DFT results

water-solvated [Ir(NH3)2(H2O)4]⁴⁺ cation, octahedral, doublet | B3LYP-D4/C-PCM with 12 explicit outer waters (remark: a species often fell apart among outer waters) | hydrogen-bond number NHB (donor: solute, acceptor: outer waters): 12 | number of HOH···solute hydrogen bonds from the outer waters: 1